## Al$_3$Nb (space group I4/mmm, #139), D022 structure, in tension along [100], other stresses relaxed
PBEsol results
remark: the same calculation in r2SCAN missed its lab check; in r2SCAN an instability sets in before the peak
ideal tensile strength (first maximum of the true stress): 21.8 GPa

## hydroxylated α-cristobalite SiO$_2$(101) with 4.9 single silanols per nm², reaction O-Si(OEt)3* + H2O + H2O → O-Si(OH)(OEt)2* + EtOH + H2O (co-reactant's ligand exchange; following O-H* + Si(OEt)4 → O-Si(OEt)3* + EtOH; the grafted Si is bonded to one O of the surface), 1.63 nm² cell
transition-state theory on RPBE//r2SCAN+rVV10 results
remark: r2SCAN+rVV10 missed its lab check on barriers; a lower path may exist
log k (base 10, s⁻¹) referenced to the adsorbed state, T = 100 °C: -11.8
log k (base 10, s⁻¹) referenced to the adsorbed state, T = 200 °C: -6.9
log k (base 10, s⁻¹) referenced to the adsorbed state, T = 300 °C: -3.8
log k (base 10, s⁻¹) referenced to the adsorbed state, T = 400 °C: -1.5